DFT results

Within r2SCAN, ruthenium in an interstitial position in rhombohedral yttrium oxyfluoride (space group R-3m) (remark: the spin is unsure; a lower state may be missing) is found to have a number of unpaired spins in charge state -2 of 0.0, a Ru site-projected magnetic moment inside the PAW augmentation sphere, defect charge +5 of 1.97 μ_B, a Ru site-projected magnetic moment inside the PAW augmentation sphere, defect charge +4 of 1.48 μ_B, a Ru site-projected magnetic moment inside the PAW augmentation sphere, defect charge +3 of 0.90 μ_B, a Ru site-projected magnetic moment inside the PAW augmentation sphere, defect charge +1 of 0.83 μ_B and a Ru site-projected magnetic moment inside the PAW augmentation sphere, defect charge 0 of 1.73 μ_B.
Within r2SCAN+rVV10, ruthenium at the molybdenum position in 2H-molybdenum disulphide (space group P63/mmc) (remark: the spin is unsure; a lower state may be missing) is found to have a number of unpaired spins in charge state -1 of 1 and a Ru site-projected magnetic moment inside the PAW augmentation sphere, defect charge -1 of 0.28 μ_B.
Within r2SCAN, titanium at the calcium position in α-calcium fluoride (remark: the spin is unsure) is found to have a number of unpaired spins in charge state +2 of 0.0, a number of unpaired spins in charge state +1 of 1, a number of unpaired spins in charge state 0 of 2, a number of unpaired spins in charge state -2 of 2, a Ti site-projected magnetic moment inside the PAW augmentation sphere, defect charge +1 of 0.94 μ_B and a Ti site-projected magnetic moment inside the PAW augmentation sphere, defect charge 0 of 1.76 μ_B.
Within r2SCAN, titanium in an interstitial position in monoclinic ScAl7N8 (space group Cm) (an ordered alloy) (remark: the spin is unsure; a lower state may be missing) is found to have a number of unpaired spins in charge state +4 of 0.0, a number of unpaired spins in charge state +3 of 1, a number of unpaired spins in charge state +2 of 2, a number of unpaired spins in charge state +1 of 3, a number of unpaired spins in charge state -1 of 1 and a number of unpaired spins in charge state -3 of 1.
Interstitial Cl in wurtzite ZnO (space group P63mc) was studied in r2SCAN (remark: the spin is unsure; a lower state may be missing), where its number of unpaired spins in charge state +1 equals 0.0, its number of unpaired spins in charge state 0 equals 1, its number of unpaired spins in charge state -1 equals 0.0 and its Cl site-projected magnetic moment inside the PAW augmentation sphere, defect charge 0 equals 0.22 μ_B.
Within r2SCAN, iridium at the silicon position in 3C-silicon carbide (space group F-43m) (remark: the spin is unsure) is found to have a number of unpaired spins in charge state +2 of 1, a number of unpaired spins in charge state +1 of 0.0, a number of unpaired spins in charge state 0 of 1, an Ir site-projected magnetic moment inside the PAW augmentation sphere, defect charge +2 of 0.29 μ_B and an Ir site-projected magnetic moment inside the PAW augmentation sphere, defect charge 0 of 0.32 μ_B.
Ag on Ge's site in zinc-blende GeSi (space group F-43m) was studied in r2SCAN, where its number of unpaired spins in charge state 0 equals 1, its number of unpaired spins in charge state -1 equals 0.0, its number of unpaired spins in charge state -2 equals 1, its Ag site-projected magnetic moment inside the PAW augmentation sphere, defect charge 0 equals 0.12 μ_B and its Ag site-projected magnetic moment inside the PAW augmentation sphere, defect charge -2 equals 0.12 μ_B.
Within r2SCAN+rVV10, titanium in an interstitial position in monoclinic arsenic selenide (space group P21/c) (remark: the spin is unsure; a lower state may be missing) is found to have a number of unpaired spins in charge state +4 of 0.0, a number of unpaired spins in charge state +3 of 1, a number of unpaired spins in charge state +2 of 2, a number of unpaired spins in charge state 0 of 0.0, a number of unpaired spins in charge state -2 of 0.0 and a Ti site-projected magnetic moment inside the PAW augmentation sphere, defect charge +3 of 0.79 μ_B.
Within r2SCAN, Al on Hf's site in HfZrO4 (space group P-1) (an ordered alloy) is found to have a number of unpaired spins in charge state +1 of 0.0, a number of unpaired spins in charge state 0 of 1 and a number of unpaired spins in charge state -1 of 0.0.
Within r2SCAN, ruthenium at the lanthanum position in hexagonal lanthana (remark: the spin is unsure) is found to have a number of unpaired spins in charge state +5 of 2, a number of unpaired spins in charge state +3 of 2, a number of unpaired spins in charge state +2 of 3, a number of unpaired spins in charge state 0 of 3, a number of unpaired spins in charge state -1 of 2 and a number of unpaired spins in charge state -2 of 1.
Nitrogen in an interstitial position in CuAu-I GaAlAs2 (an ordered alloy) was studied in r2SCAN (remark: the spin is unsure; a lower state may be missing), where its number of unpaired spins in charge state +1 equals 0.0, its number of unpaired spins in charge state 0 equals 1, its number of unpaired spins in charge state -1 equals 0.0 and its N site-projected magnetic moment inside the PAW augmentation sphere, defect charge 0 equals 0.06 μ_B.
Rhodium at the tantalum position in B-tantala was studied in r2SCAN (remark: the spin is unsure), where its number of unpaired spins in charge state -2 equals 0.0, its number of unpaired spins in charge state -3 equals 1, its Rh site-projected magnetic moment inside the PAW augmentation sphere, defect charge +3 equals 0.72 μ_B, its Rh site-projected magnetic moment inside the PAW augmentation sphere, defect charge +2 equals 0.93 μ_B, its Rh site-projected magnetic moment inside the PAW augmentation sphere, defect charge +1 equals 1.24 μ_B and its Rh site-projected magnetic moment inside the PAW augmentation sphere, defect charge 0 equals 0.97 μ_B.
Within r2SCAN, lanthanum at the silicon position in tetragonal HfSiO4 (hafnium silicate) (space group I41/amd) (remark: the spin is unsure) is found to have a number of unpaired spins in charge state +3 of 2, a number of unpaired spins in charge state +1 of 0.0, a number of unpaired spins in charge state 0 of 1, a number of unpaired spins in charge state -1 of 0.0 and a La site-projected magnetic moment inside the PAW augmentation sphere, defect charge +3 of 0.12 μ_B.
Within r2SCAN+rVV10, platinum at the germanium position in rhombohedral germanium telluride (remark: the spin is unsure) is found to have a number of unpaired spins in charge state 0 of 0.0, a number of unpaired spins in charge state -1 of 1 and a number of unpaired spins in charge state -2 of 0.0.
Boron in an interstitial position in cubic diamond (carbon) was studied in r2SCAN (remark: the spin is unsure; a lower state may be missing; the guest may have taken a host atom's site), where its number of unpaired spins in charge state 0 equals 1 and its number of unpaired spins in charge state -2 equals 1.